Crystal & Case & Method & Remark & Franck–Condon level for -1 → -2 above the valence band top of 4H-SiC [eV] & E_relax after vertical transition (-1 → -2) [eV] & Mass-weighted displacement ΔQ between charge states -1 and -2 [amu^½ Å] \\
\hline
Hf-for-Si substitution in the near-interface region of SiO2 on polar-oriented 4H-SiC & 2.5 Å into the amorphous SiO2 from interface 2, the C face, (000-1), of 4H-SiC against SiO2, at a site bonded to 1 C + 3 O & hybrid DFT (HSE06) & one site in one model; includes a wider rearrangement of the stack; its rebonding leaves an atom further out short of a bond; this method missed its lab check; includes rebonding & 3.12 & 0.59 & 7.8 \\